At the r2SCAN+rVV10 level, AgIn5Te8 (space group P-42m) shows a mean on-site force constant Φii of Ag of 50 N/m, a mean on-site force constant Φii of In of 111 N/m and a mean on-site force constant Φii of Te of 97 N/m. According to DFT (r2SCAN), CsDyMo2O8 (space group P2/c) has a mean on-site force constant Φii of Cs of 27 N/m, a mean on-site force constant Φii of Dy of 211 N/m, a mean on-site force constant Φii of Mo of 914 N/m and a mean on-site force constant Φii of O of 254 N/m. According to r2SCAN+U, NaCrF4 (space group P21/c) has a mean on-site force constant Φii of Na of 57 N/m, a mean on-site force constant Φii of Cr of 456 N/m and a mean on-site force constant Φii of F of 139 N/m. According to r2SCAN+rVV10, monoclinic C8H4K2O4 (space group P21/c) has a mean on-site force constant Φii of K of 50 N/m, a mean on-site force constant Φii of H of 227 N/m, a mean on-site force constant Φii of C of 797 N/m and a mean on-site force constant Φii of O of 400 N/m.